Calculated properties

crystal, space group, method, states at the Fermi level [per eV per atom]
lutetium tritelluride, Cmcm, r2SCAN+rVV10, 0.20